Computed values

## Ba2BiFeO5 (Cmc21, No. 36)
r2SCAN+U results
Fe 3d electron count per atom (filled states): 5.8
centroid of the occupied Fe 3d PDOS (E_VBM = 0): -5.31 eV
O 2p electron count per atom (filled states): 5.2
centroid of the occupied O 2p PDOS (E_VBM = 0): -2.14 eV

## C14H22N2Sn (Cmcm, No. 63)
r2SCAN+rVV10 results
Sn 5p electron count per atom (filled states): 1.5
centroid of the occupied Sn 5p PDOS (E_VBM = 0): -2.49 eV
C 2p electron count per atom (filled states): 2.9
centroid of the occupied C 2p PDOS (E_VBM = 0): -6.04 eV

## YAg2Sn2 (P4/nmm, No. 129)
r²SCAN results
Y 4d electron count per atom (filled states): 2.0
barycentre of the filled part of the Y 4d band referenced to the Fermi energy: -2.10 eV
Ag 4d electron count per atom (filled states): 9.8
barycentre of the filled part of the Ag 4d band referenced to the Fermi energy: -5.37 eV
Sn 5s electron count per atom (filled states): 1.5
barycentre of the filled part of the Sn 5s band referenced to the Fermi energy: -7.67 eV

## La3Pd3Au (C2/m)
r²SCAN results
Au 5d electron count per atom (filled states): 9.6
barycentre of the filled part of the Au 5d band referenced to the Fermi energy: -5.12 eV

## Hf3GeB (Cmcm, No. 63)
r²SCAN results
Hf 5d electron count per atom (filled states): 3.0
barycentre of the filled part of the Hf 5d band referenced to the Fermi energy: -2.02 eV
Ge 4s electron count per atom (filled states): 1.3
barycentre of the filled part of the Ge 4s band referenced to the Fermi energy: -8.89 eV
Ge 4p electron count per atom (filled states): 3.1
barycentre of the filled part of the Ge 4p band referenced to the Fermi energy: -2.73 eV

## Bi2O3 (Pbcn, No. 60)
r2SCAN+rVV10 results
Bi 6s electron count per atom (filled states): 1.7
centroid of the occupied Bi 6s PDOS (E_VBM = 0): -8.55 eV
Bi 6p electron count per atom (filled states): 1.4
centroid of the occupied Bi 6p PDOS (E_VBM = 0): -3.57 eV
O 2p electron count per atom (filled states): 5.0
centroid of the occupied O 2p PDOS (E_VBM = 0): -2.62 eV

## Ca4Bi2Te (I-42d, No. 122)
r2SCAN+rVV10 results
Bi 6s electron count per atom (filled states): 1.8
centroid of the occupied Bi 6s PDOS (E_VBM = 0): -10.14 eV
Bi 6p electron count per atom (filled states): 5.0
centroid of the occupied Bi 6p PDOS (E_VBM = 0): -1.51 eV
Te 5s electron count per atom (filled states): 1.9
centroid of the occupied Te 5s PDOS (E_VBM = 0): -11.42 eV

## Ga3Al4 (Immm)
r²SCAN results
Ga 4s electron count per atom (filled states): 1.2
barycentre of the filled part of the Ga 4s band referenced to the Fermi energy: -5.68 eV
Ga 4p electron count per atom (filled states): 2.0
barycentre of the filled part of the Ga 4p band referenced to the Fermi energy: -4.54 eV
Al 3p electron count per atom (filled states): 1.9
barycentre of the filled part of the Al 3p band referenced to the Fermi energy: -4.79 eV

## Sc4Ag2In5 (P2/m, No. 10)
r²SCAN results
Sc 3d electron count per atom (filled states): 1.8
barycentre of the filled part of the Sc 3d band referenced to the Fermi energy: -1.59 eV
Ag 4d electron count per atom (filled states): 9.7
barycentre of the filled part of the Ag 4d band referenced to the Fermi energy: -5.43 eV
In 5s electron count per atom (filled states): 1.2
barycentre of the filled part of the In 5s band referenced to the Fermi energy: -5.72 eV

## MnAu6In (P4/mmm, No. 123)
r²SCAN results
In 5p electron count per atom (filled states): 2.5
barycentre of the filled part of the In 5p band referenced to the Fermi energy: -4.21 eV

## W2CoIr9 (P4/mmm, No. 123)
r²SCAN results
W 5d electron count per atom (filled states): 4.8
barycentre of the filled part of the W 5d band referenced to the Fermi energy: -4.10 eV
Co 3d electron count per atom (filled states): 7.6
barycentre of the filled part of the Co 3d band referenced to the Fermi energy: -2.72 eV
Ir 5d electron count per atom (filled states): 7.9
barycentre of the filled part of the Ir 5d band referenced to the Fermi energy: -3.78 eV

## La8Co2Pt3 (C2/m, No. 12)
r²SCAN results
La 5d electron count per atom (filled states): 2.1
barycentre of the filled part of the La 5d band referenced to the Fermi energy: -1.94 eV
La 4f electron count per atom (filled states): 0.2
barycentre of the filled part of the La 4f band referenced to the Fermi energy: -1.91 eV
Co 3d electron count per atom (filled states): 8.0
barycentre of the filled part of the Co 3d band referenced to the Fermi energy: -1.55 eV

## Mg2PtZn (Cmcm, No. 63)
r²SCAN results
Pt 5d electron count per atom (filled states): 9.4
barycentre of the filled part of the Pt 5d band referenced to the Fermi energy: -3.50 eV
Zn 3d electron count per atom (filled states): 10
barycentre of the filled part of the Zn 3d band referenced to the Fermi energy: -7.65 eV

## LaAlSn (I41md)
r²SCAN results
La 5d electron count per atom (filled states): 2.2
barycentre of the filled part of the La 5d band referenced to the Fermi energy: -2.02 eV
La 4f electron count per atom (filled states): 0.1
barycentre of the filled part of the La 4f band referenced to the Fermi energy: -1.77 eV
Al 3p electron count per atom (filled states): 2.1
barycentre of the filled part of the Al 3p band referenced to the Fermi energy: -3.18 eV

## CePd2Ga3 (P6/mmm, No. 191)
r²SCAN results
Ga 4s electron count per atom (filled states): 1.0
barycentre of the filled part of the Ga 4s band referenced to the Fermi energy: -6.92 eV
Ga 4p electron count per atom (filled states): 2.2
barycentre of the filled part of the Ga 4p band referenced to the Fermi energy: -3.37 eV

## Ba6CeO8 (Fm-3m, No. 225)
r²SCAN results
Ba 5p electron count per atom (filled states): 5.9
centroid of the occupied Ba 5p PDOS (E_VBM = 0): -10.93 eV
Ce 5d electron count per atom (filled states): 1.6
centroid of the occupied Ce 5d PDOS (E_VBM = 0): -1.71 eV
Ce 4f electron count per atom (filled states): 0.9
centroid of the occupied Ce 4f PDOS (E_VBM = 0): -0.62 eV

## La4PSe3 (I4/mmm, No. 139)
r2SCAN+rVV10 results
La 5d electron count per atom (filled states): 2.1
La 4f electron count per atom (filled states): 0.2
barycentre of the filled part of the La 4f band referenced to the Fermi energy: -2.37 eV
P 3p electron count per atom (filled states): 3.8
barycentre of the filled part of the P 3p band referenced to the Fermi energy: -2.79 eV
Se 4p electron count per atom (filled states): 4.4

## Ba2Fe(BO3)2 (P-1)
r2SCAN+U results
Ba 5p electron count per atom (filled states): 5.9
centroid of the occupied Ba 5p PDOS (E_VBM = 0): -11.96 eV
Fe 3d electron count per atom (filled states): 6.2
centroid of the occupied Fe 3d PDOS (E_VBM = 0): -3.38 eV
B 2p electron count per atom (filled states): 1.0
centroid of the occupied B 2p PDOS (E_VBM = 0): -5.52 eV

## La4GaC (Cmc21, No. 36)
r²SCAN results
La 5d electron count per atom (filled states): 2.1
barycentre of the filled part of the La 5d band referenced to the Fermi energy: -1.60 eV
La 4f electron count per atom (filled states): 0.2
barycentre of the filled part of the La 4f band referenced to the Fermi energy: -1.38 eV
Ga 4s electron count per atom (filled states): 1.2
barycentre of the filled part of the Ga 4s band referenced to the Fermi energy: -5.78 eV

## CdGaICl4 (C2/m, No. 12)
r2SCAN+rVV10 results
Cd 4d electron count per atom (filled states): 10
centroid of the occupied Cd 4d PDOS (E_VBM = 0): -7.77 eV
Ga 4s electron count per atom (filled states): 0.9
centroid of the occupied Ga 4s PDOS (E_VBM = 0): -8.39 eV
Ga 4p electron count per atom (filled states): 1.5
I 5p electron count per atom (filled states): 5.5

## C12H16Cl2N2O (P-1, No. 2)
r2SCAN+rVV10 results
N 2p electron count per atom (filled states): 2.9
centroid of the occupied N 2p PDOS (E_VBM = 0): -6.39 eV
Cl 3p electron count per atom (filled states): 5.7
centroid of the occupied Cl 3p PDOS (E_VBM = 0): -0.37 eV

## Pu3O5N (C2/c, No. 15)
r2SCAN+U results
Pu 6d electron count per atom (filled states): 1.4
barycentre of the filled part of the Pu 6d band referenced to the Fermi energy: -4.16 eV
Pu 5f electron count per atom (filled states): 4.8
barycentre of the filled part of the Pu 5f band referenced to the Fermi energy: -1.95 eV
N 2p electron count per atom (filled states): 3.6
barycentre of the filled part of the N 2p band referenced to the Fermi energy: -2.38 eV

## La6GeP4 (Cmcm)
r2SCAN+rVV10 results
La 5d electron count per atom (filled states): 2.0
La 4f electron count per atom (filled states): 0.1
barycentre of the filled part of the La 4f band referenced to the Fermi energy: -1.86 eV
Ge 4s electron count per atom (filled states): 1.4
barycentre of the filled part of the Ge 4s band referenced to the Fermi energy: -7.51 eV
Ge 4p electron count per atom (filled states): 3.1

## Na3Ce2AgSe6 (C2/m)
r2SCAN+rVV10 results
Ag 4d electron count per atom (filled states): 9.9
centroid of the occupied Ag 4d PDOS (E_VBM = 0): -2.85 eV
Ce 5d electron count per atom (filled states): 2.1
Ce 4f electron count per atom (filled states): 1.0
centroid of the occupied Ce 4f PDOS (E_VBM = 0): -0.86 eV
Se 4p electron count per atom (filled states): 4.7